Calculated properties

r2SCAN meta-GGA run on Mg3Au5 [Cmmm] finished: states at the Fermi level = 0.25 per eV per atom
r²SCAN+rVV10 run on ordered Ta0.5Nb0.5Te2 [P-6m2] finished: states at the Fermi level = 0.35 per eV per atom
r2SCAN meta-GGA run on Sc3IrC4 [Immm] finished: states at the Fermi level = 0.28 per eV per atom
r2SCAN meta-GGA run on Sc5Sb4S [I4/mmm] finished: states at the Fermi level = 0.26 per eV per atom
r2SCAN meta-GGA run on PuWN3 [R3c] finished: states at the Fermi level = 0.045 per eV per atom
r2SCAN meta-GGA run on Nb6Mo [C2/m] finished: states at the Fermi level = 1.18 per eV per atom
r2SCAN meta-GGA run on V6NiIr [Pm-3] finished: states at the Fermi level = 0.94 per eV per atom
r2SCAN meta-GGA run on V2AsN [P6_3/mmc] finished: states at the Fermi level = 0.87 per eV per atom
r2SCAN meta-GGA run on La2Pt2Zn [P4/mbm] finished: states at the Fermi level = 0.66 per eV per atom
r2SCAN meta-GGA run on Gd5In3O [I4/mcm] finished: states at the Fermi level = 0.59 per eV per atom
r²SCAN+rVV10 run on Sr3NbAs4 [Pnma] finished: states at the Fermi level = 0.11 per eV per atom
r2SCAN meta-GGA run on Zr2NbRu3 [Cmmm] finished: states at the Fermi level = 0.61 per eV per atom